crystal  case  method  remark  energy of the substitutional Co above the most stable state of Co there [eV]  energy of the pair of substitutional Co and a vacancy on Cu sites above the most stable state of Co there [eV]  energy of the Co interstitial or interstitialcy above the most stable state of Co there [eV]
Co diffusion along the coincidence interface of Cu(111) with two sheets of 2H-MoS2  coincidence-site match of 19:12 surface cells, θ = 6.6°, MoS2 strain -0.2%, -0.2%  RPBE+D4  the same calculation in r2SCAN missed its lab check; an idealized interface  0.00  0.78  0.17